amorphous SiO2 with 4.1 OH per nm², reaction O-[C3H9Si]* + GaMe3 → O-GaMe2* + [C3H9Si]Me (GaMe3 = trimethylgallium) at a full inhibitor layer of (dimethylamino)trimethylsilane (bound by SiMe3(NMe2) + H* → SiC3H9* + C2H7N; 2.8 per nm²), 1.45 nm² cell, gas at 10 Pa by transition-state theory on ωB97M-V//r2SCAN+rVV10 (remark: not checked against measurements; one patch of a glass that a learned potential made; the slab has a lower form; with estimated vibrations) => lg(k/s⁻¹) for the reaction starting from the adsorbed state, 250 °C -11.6
OH-covered m-HfO2(-111) (terminal hydroxyls: 2.3 nm⁻², bridging hydroxyls: 2.3 nm⁻²), reaction MoO2Cl2 → MoO2Cl* + Cl* at a full inhibitor layer of butanethiol (bound by BuSH + OH* → C4H9S* + H2O; 3.8 per nm²), 1.31 nm² cell, gas at 10 Pa by transition-state theory on optB88-vdW//r2SCAN+rVV10 (remark: not checked against measurements; from a constrained structure, not a true saddle; the top may be a constrained point on the way into the layer; the top of the way in, as none of the reaction's own was located; with estimated vibrations) => lg(k/s⁻¹) for the reaction starting from the adsorbed state, 400 °C 7.7